Computed values

* unimolecular decomposition MoCl₅(SH)⁻ → Cl⁻ + MoCl₄(SH) in vacuum: ωB97M-V//ωB97X-D3(BJ) (remark: not checked against measurements; far from the other functionals) ΔE of dissociation at 0 K 2.04 eV
* CH₃NH(ads) → CH₃N(ads) + H(ads) on HfN(100) with mixed Hf/N termination: rev-vdW-DF2 (remark: the program warned about an electronic state) stretched N-H bond length in the TS geometry (bond breaking) 1.57 angstrom, ν_imag of the transition state (magnitude, slab frozen) 1168 1/cm, net charge on the adsorbate at the saddle point (Bader partitioning) -1.01 e, ΔZPE‡ (forward) -0.21 eV
* amorphous oxide with a metal composition of In:Ga:Zn = 1:3:2, mean spectrum of 8 random O atoms, defect-free, quenched sample 1, 1 eV broadening, energy scale calibrated to ZnO's measured peak: r2SCAN with a full core hole (remark: not checked against measurements; a learned potential made the glass) O K-edge absorption intensity at the top of peak 1 of 2 (as a cross section) 1.05 Mb, σ_peak (O K-edge, 2nd of 2 peaks) 0.62 Mb
* reaction Ru(tmm)(CO)3* + O* → Ru(CO)3* + CH2C(CH2)CH2O* on Ru(0001) precovered with 5.0 O per nm², 1.59 nm² cell, tmm: trimethylenemethane: optB88-vdW//rev-vdW-DF2 (remark: the same calculation in rev-vdW-DF2 missed its lab check on clean surfaces' barriers; the barrier may be too low, as DFT didn't follow the whole path; DFT didn't follow the whole path; the saddle is mainly another motion than the bond's breaking) E_a relative to separately adsorbed reactants 1.43 eV